crystal	case	theory	remark	log10 θ_mol,eq (fractional, non-reactive) at 250 °C
NH2/NH-terminated amorphous Si3N4 (4.3 NH2/nm², 4.3 NH/nm²)	dichlorobis(cyclopentadienyl)hafnium adsorbed, lateral cell area 1.16 nm², under 10 Pa of gas	transition-state theory on optB88-vdW//r²SCAN+rVV10	not checked against measurements; one patch of a glass that a learned potential made; the reference surface relaxed to a lower form; the slab has a lower form	-4.4